* hexagonal La2O3 in P-3m1, Mn on La's site, charge +2, spin 1, about C3v symmetry, nucleus: Mn with 4 O at 1.68 to 1.73 Å, part of the defect and with the most spin: r2SCAN on HSE06 geometries (remark: not checked against measurements) quadrupole coupling eQVzz/h of ⁵⁵Mn 10.2 MHz
* bilayer of GaSe-type GaInSe2 (Se-Ga-In-Se from the bottom) on SnSe2 in AbC BaaB stacking, bottom-up stacking notation, uppercase anions, strained into a commensurate 1×1 cell: rev-vdW-DF2 (remark: not checked against measurements) valence band maximum relative to the vacuum above -6.103 eV, conduction band minimum relative to the vacuum above -5.737 eV
* Si, Se-Al pair (Se_Si–Al_Si), μ_tot(q = +1) = 0 μB, μ_tot(q = 0) = 1 μB: DD-r2SCAN (remark: such values missed their lab check) relaxation energy (charge +1, from the geometry of charge 0) 0.05 eV, Huang Rhys factor (charge +1, from the geometry of charge 0) 2.4, effective phonon energy (charge +1, along the +1/0 configuration coordinate) 22 meV, relaxation energy (charge 0, from the geometry of charge +1) 0.05 eV, Huang Rhys factor (charge 0, from the geometry of charge +1) 2.2, effective phonon energy (charge 0, along the +1/0 configuration coordinate) 21 meV
* the gas-phase dissociative ionization e⁻ + GeH3(hmds) → GeH3 + hmds⁺ (rearranged) + 2 e⁻, hmds: bis(trimethylsilyl)amido: B2GP-PLYP-D3(BJ)//ωB97X-D3(BJ) (remark: not checked against measurements) thermochemical threshold energy at 0 K 9.46 eV